Calculated properties

Formula	System	Theory	Li–As separation averaged over 4 neighbours of the defect's lithium atom (64-site supercell, single-k-point sampling) [Å]
cubic AsGa	Li_Ga center, -2 charge state, Td symmetry	RPBE at r²SCAN's lattice	2.374